DFT results

With rVV10, we obtain for Au3Te6BrCl2 (No. 1) a V/N of 30.1 Å^3/atom.
Calculations on Ru2B3C (No. 42) with DFT (PBEsol) yield a formation energy from the elements of 0.02 eV per atom.